DFT results

ordered Hf0.5Zr0.5O2 in Pc, N at an interstitial site, net spin 1 μB at charge 0 and 0 μB at charge -1 by r²SCAN (remark: this method missed its lab check) => transition level above valence band (0/-1) 1.87 eV, transition level below conduction band (0/-1) 2.60 eV
CuAu-I ordered In0.5Ga0.5As in P-4m2, Zn substituting for Ga adjacent to an As vacancy, In and Ga in alternate (001) planes (the real alloy is mostly random), charge +2, atom: Zn with 3 As at 2.39 to 2.40 Å, part of the defect by PBEsol ΔSCF on r2SCAN geometries (remark: such values missed their lab check, which had only other elements; one k-point can split like atoms by about 0.3 eV) => core-level Zn 2p binding-energy shift (relative to Zn on Ga's site at charge -1) 1.00 eV
monoclinic (P21/c) HfO2 with Al on 6.25% of the cation sites and W on 3.12% of the cation sites, stress-free, one quasi-random Hf29Al2WO64 cell by r2SCAN+rVV10 => effective coordination number of O 3.3, mean bond length of O 2.101 Å
tantalum diboride in P6/mmm, migration of the Cl interstitial, in the fastest direction, nearly isotropic, under 1 bar of Cl2, as if the solution stayed dilute and no compound formed by r2SCAN+rVV10 + harmonic transition-state theory on rescaled r2SCAN geometries and vibrations (remark: not checked against measurements; the real crystal is probably full of vacancies, unlike this ideal one; the small cell strains the interstitial, raising its energy; the small cell strains the saddle, raising its energy) => log10 of the permeability in atoms/(m s) (100 °C) -145.0, log10 of the permeability in atoms/(m s) (400 °C) -72.8, log10 of the permeability in atoms/(m s) (800 °C) -39.3
CuAu-ordered GaAlAs2 in P-4m2, Pd on Al's site, an ordered alloy by r²SCAN (remark: this charge state isn't settled) => Bader charge of the Pd atom (defect charge +2) -0.05 e, Bader charge of the Pd atom (defect charge +1) -0.07 e, Bader charge of the Pd atom (defect charge 0) -0.05 e, Bader charge of the Pd atom (defect charge -1) -0.10 e
alpha-aluminum(III) oxide in R-3c, Re substituting for Al, charge +1, spin 3/2, about C3 symmetry, nucleus: O with 3 Al at 1.86 to 2.01 Å and 1 Re at 1.98 Å, 1.98 Å from the atom with the most spin, mean of 3 alike by r2SCAN on HSE06 geometries (remark: in a test radical the isotropic part was over 25% off the all-electron value) => isotropic ¹⁷O hyperfine coupling a -6.22 MHz, axial ¹⁷O hyperfine coupling b (A∥ = a + 2b) 3.09 MHz
SiH2CH3 on Si-terminated tetragonal MoSi2(112) with 19.4 preadsorbed Mo atoms per nm², 1.24 nm² cell by RPBE//rev-vdW-DF2 (remark: the same calculation in rev-vdW-DF2 missed its lab check on clean surfaces; the surface itself rearranges; the layer rearranges into a lower form than its reference; an adsorbed state may be short-lived) => formation energy (against CH4(g), SiH4(g) and H2(g)) -2.11 eV, change in adsorption energy from the clean surface (positive if weaker) -1.95 eV
H/Si(110) (H-capped everywhere but the reacting site), band of the bend of OH bonded to Si (mixed with the Si-O stretch of OH bonded to Si; motion of the slab's own bonds; one mode per cell) at the reacting site after the step H2O(g) → OH* + H* (at two bonded surface atoms (bare Si and bare Si)), 1.3 nm² cell by rev-vdW-DF2 (remark: the product may have lower forms) => harmonic wavenumber 870 cm-1
bare Ag(111), ordered monolayer of the alkyne C10H18 (R-C≡CH → RCC* + ½ H2, R = octyl), 5.56 molecules per nm², 2 per cell by BEEF-vdW on rev-vdW-DF2 geometries (remark: this kind of calculation missed its lab check; such changes were mostly too negative) => change in work function on coating -1.55 eV
osmium monosilicide in Pm-3m, freestanding [111]-oriented nanowire, 0.87 nm in diameter,, 24 atoms per repeat, as Os12Si12, 300 K, current along the wire by RPBE on rescaled r2SCAN geometries (remark: not checked against measurements) => ballistic conductance (Fermi level shifted by -0.2 eV) 8.70 G₀, ballistic conductance (Fermi level shifted by -0.1 eV) 8.53 G₀, ballistic conductance (Fermi level shifted by +0.1 eV) 4.88 G₀, ballistic conductance (Fermi level shifted by +0.2 eV) 4.33 G₀
bare Cu(100), S atom (in F3S, which has no bond to the surface; bonded to 3 F) of reacted SF6 (split into F3S (with no bond to the surface) and 3 × F (on Cu)), coverage 0.99 per nm² by r2SCAN on r2SCAN+rVV10 geometries (remark: other products may be lower) => Bader charge of S (ground state) 2.62 e
HfO2/SiO2 on Si0.5Ge0.5(001) strained to Si, O atom (bonded to 2 Si at 1.64 Å with an angle of 151°; 1.6 Å from the defect's centre; at the Si0.5Ge0.5/SiO2 interface at the channel's lower face) at a Si dangling bond (backed by one Ge, one O and one Si) (charge 0; spin moment 1 μB; 0.4 Å into the Si0.5Ge0.5 from the Si0.5Ge0.5/SiO2 interface at the channel's lower face) in a stack by HSE06 ΔSCF (remark: atoms' shifts narrowly missed their lab check; one small model of the interface; the alloy is an ordered stand-in; the mean of any spin-split line) => core-level O 1s binding-energy shift (relative to the mean line inside the amorphous SiO2 on the channel's upper face without the defect) -1.38 eV